Formula	Space group	Case	Method	Remark	Computed band gap [eV]	expt.
Ba₂F₂MgTe₂	P4̄m2	-	PBEsol+D3	-	2.44	-
orthorhombic bismuth metasilicate	Cmc2₁	+3.6% shear deformation between [001] and [010]	DFT-PBEsol	-	2.71	-
KRbTe	P4/nmm	-	LDA+SOC	-	1.34	-
Pb₆SeTe₅	C2/m	-	TASK	-	1.52	-
AuIn₃Sr₂	Cm	-	DFT-PBEsol	-	0.00	-
GaMgPd₂	Fm3̄m	-	DFT-PBEsol	-	0.00	-
N₂NbV	Pmm2	-	TM	-	0.00	-
FrSrF3	Pm-3m	-	hybrid DFT (HSE06)	-	8.03	-
nickel phosphorus triselenide	C2/m	+2.4% (001) biaxial strain	hybrid DFT (HSE06)	not the ground state	1.64	unstrained NiPSe3 (C2/m): optical gap = 1.2 eV
MgAgAs-type GePtTi	-	(110) plane strained biaxially by +3%, remaining dimensions unchanged	hybrid DFT (HSE06)	-	1.39	-
CoNi₂PtSi₂	P4mm	-	DFT (r2SCAN)	-	0.00	-
AgCuSi	P6̄m2	-	r2SCAN+D3(BJ)	-	0.00	-
In3Ga2P4As	Imm2	-1.5% biaxial strain in the (001) plane, other dimensions held	r2SCAN+rVV10	-	1.15	-
ordered AuIn₀.₅Ga₀.₅SeTe	C2	-	B3PW91	-	0.86	-
GeInSr	C2/m	-	DFT-PBEsol	-	0.00	-
Ge₂PdRhY	I4̄m2	-	LDA (VWN)	-	0.00	-
Al₂C₂Sr	P3̄m1	-	DD-r2SCANH	-	1.29	-
Mn₂S₆Sn	P3̄m1	constrained to the TiMn₂S₆ lattice	hybrid DFT (HSE06)	-	0.40	-
Au₄ScZr₃	I4mm	-	hybrid DFT (HSE06)	-	0.00	-
CuAu-ordered In₀.₅Ga₀.₅P	P4̄m2	[001] axis strained uniaxially by +1%	DD-r2SCANH	-	1.77	In0.5Ga0.5P (phase not stated): band gap = 1.83 eV (p-type)
alpha-titanium	-	[0001] axis strained uniaxially by -2%	DFT (LDA)	-	0.00	unstrained Ti (P63/mmc): band gap = 0 eV (a metal, no gap)
Ag₂In	Cmcm	-	r2SCAN-L	-	0.00	-
dysprosium aluminate	R3̄c	-	TASK	-	0.50	-
CuV2O6	P-1	-	TPSSh	-	2.20	-